Relaxed structures from a DFT study of Li on Ga's site next to Sn on Ga's site in Ga2O3 (C2/m); on the Ga site with 4 O at a mean 1.84 Å and the Ga site with 6 O at a mean 2.00 Å

They can include metastable forms, forms that only their symmetry keeps from distorting, and reference structures, such as a clean host or a free molecule. Many lattices were held, and may come from another functional. Learned potentials proposed many of the starting structures, and made any amorphous part.

A supercell with the defect (66 Ga, 1 Li, 102 O and 1 Sn atoms, charge +1, net moment 2 μB), relaxed in HSE06:
170
Lattice="-3.3507 -4.5598 -11.2842 -1.3888 -12.1593 5.641 -10.8679 6.0797 -5.6454" pbc="T T T"
Ga -13.518 1.505 -15.275
O -13.05 -4.569 -13.513
O -13.049 -1.537 -13.5
O -13.06 1.494 -13.5
Ga -10.17 -0.002 -12.956
Ga -10.183 -3.039 -12.939
O -9.185 -1.52 -12.662
O -9.186 -4.554 -12.646
Ga -13.389 -6.088 -12.36
Ga -13.383 -3.059 -12.342
Ga -13.383 -0.03 -12.336
O -11.521 -6.088 -11.687
O -11.507 0.001 -11.652
O -5.393 -4.563 -11.633
O -11.511 -3.044 -11.637
O -13.58 -7.616 -10.962
O -13.575 -4.553 -10.958
O -7.453 -6.079 -10.904
O -7.442 -3.041 -10.918
O -13.556 -1.523 -10.925
Ga -11.681 -10.625 -10.252
Ga -11.708 -7.549 -10.198
Ga -5.561 -6.085 -10.228
Ga -11.704 -4.61 -10.197
Ga -5.557 -3.052 -10.239
Ga -11.67 -1.533 -10.246
Ga -11.669 1.514 -10.235
O -9.784 -7.607 -9.856
O -3.645 -6.087 -9.915
O -9.781 -4.555 -9.855
O -9.764 -1.523 -9.91
O -9.757 1.518 -9.924
Ga -8.78 -9.119 -9.623
Ga -8.802 -6.081 -9.609
Ga -8.779 -3.041 -9.622
Ga -8.778 -0.006 -9.625
O -12.029 -12.145 -9.087
O -12.028 -9.111 -9.077
O -5.897 -7.605 -9.072
O -12.053 -6.079 -9.106
O -5.9 -4.567 -9.069
O -12.024 -3.048 -9.073
O -5.905 -1.527 -9.094
O -12.017 -0.003 -9.085
O -11.982 3.056 -9.092
O -8.32 -12.156 -7.85
O -8.33 -9.109 -7.844
O -8.348 -6.079 -7.831
O -8.331 -3.048 -7.842
O -8.325 -0.001 -7.849
Ga -5.427 -10.647 -7.309
Ga -11.615 -9.146 -7.312
Ga -5.398 -7.613 -7.31
Li -11.661 -6.08 -7.319
Ga -5.409 -4.577 -7.308
Ga -11.623 -3.015 -7.306
Ga -5.485 -1.549 -7.321
Ga -11.57 0.002 -7.309
Ga -11.571 3.041 -7.303
O -4.442 -12.166 -7.014
O -10.58 -10.634 -7.019
O -4.429 -9.135 -7.022
O -4.423 -6.09 -7.014
O -4.453 -3.04 -7.018
O -10.59 -1.525 -7.015
O -10.583 1.521 -7.021
O -10.57 4.554 -7.031
O -10.568 -7.618 -6.919
O -10.572 -4.541 -6.913
Ga -8.666 -13.673 -6.685
Ga -8.662 -10.638 -6.692
Ga -8.573 -7.6 -6.667
Ga -8.578 -4.559 -6.665
Ga -2.554 -3.109 -6.68
Ga -8.677 -1.518 -6.689
Ga -8.68 1.521 -6.692
O -6.771 -13.679 -6.008
O -6.763 -10.646 -6.008
O -12.926 -9.117 -6.014
O -6.731 -7.602 -6.004
O -6.736 -4.562 -5.998
O -6.784 -1.521 -6.006
O -6.794 1.529 -6.006
O -12.926 -6.08 -5.911
O -8.828 -12.157 -5.286
O -8.797 -9.121 -5.285
O -8.775 -6.079 -5.287
O -2.695 -4.564 -5.274
O -8.802 -3.038 -5.283
O -2.74 -1.557 -5.257
O -8.835 -0.002 -5.286
O -8.836 3.041 -5.287
Ga -6.94 -12.162 -4.608
Ga -6.919 -9.121 -4.597
Ga -13.045 -7.584 -4.596
Ga -6.906 -6.074 -4.57
Ga -6.93 -3.033 -4.582
Ga -6.954 0.007 -4.597
Ga -6.96 3.052 -4.592
O -11.088 -7.614 -4.454
O -11.094 -4.552 -4.462
O -5.036 -15.219 -4.283
O -5.021 -9.107 -4.276
O -5.009 -6.074 -4.264
O -5.029 -3.045 -4.262
O -11.158 -1.521 -4.288
O -5.032 0.006 -4.286
O -11.163 1.52 -4.28
O -5.026 -12.163 -4.24
Ga -4.046 -13.7 -4.038
Ga -4.038 -10.63 -4.035
Ga -10.139 -9.138 -3.995
Ga -4.023 -7.594 -3.984
Ga -10.142 -6.081 -4.031
Ga -4.029 -4.555 -3.97
Ga -10.152 -3.025 -4.003
Ga -10.177 0.003 -3.991
Ga -10.172 3.035 -3.986
Ga -4.076 -1.52 -3.943
O -7.289 -10.637 -3.452
O -7.274 -7.598 -3.44
O -7.273 -4.555 -3.429
O -7.266 -1.513 -3.441
O -7.276 1.524 -3.436
O -3.605 -13.752 -2.243
O -3.607 -10.567 -2.239
O -9.718 -9.116 -2.22
O -3.58 -7.574 -2.206
O -9.75 -6.083 -2.249
O -3.566 -4.54 -2.201
O -9.719 -3.057 -2.237
O -3.583 -1.51 -2.19
O -3.581 1.524 -2.195
Ga -6.878 -10.609 -1.677
Ga -6.83 -7.581 -1.663
Ga -6.822 -1.514 -1.663
Ga -6.827 -4.548 -1.65
O -5.905 -12.158 -1.398
O -5.855 -9.112 -1.376
O -5.832 -6.069 -1.373
O -11.957 -4.56 -1.396
O -5.834 -3.033 -1.356
Ga -10.056 -7.597 -1.056
Ga -10.046 -4.562 -1.06
Sn -3.911 -12.16 -1.038
Ga -3.956 -9.05 -1.036
Ga -3.923 -6.053 -1.047
Ga -3.928 -3.03 -1.031
Ga -3.932 0.005 -1.029
O -2.068 -9.121 -0.366
O -8.175 -7.589 -0.377
O -2.04 -6.08 -0.362
O -8.173 -4.568 -0.366
O -2.04 -3.033 -0.359
O -10.223 -6.081 0.346
O -4.136 -10.599 0.383
O -4.098 -7.592 0.369
O -4.09 -4.556 0.366
Ga -2.184 -10.658 1.05
Ga -2.203 -7.598 1.05
Ga -2.202 -4.561 1.049
O -6.438 -9.101 1.37
O -6.422 -6.072 1.371
Ga -5.477 -10.62 1.696
Ga -5.442 -7.589 1.665
O -2.5 -12.162 2.237
O -2.507 -9.139 2.193
O -2.546 -6.084 2.205
Ga -2.081 -12.161 4.013
Ga -2.082 -9.122 3.977
